First-principles data

CsGeSbBr6 (P312) was studied in r2SCAN, where its calculated Eg equals 2.99 eV.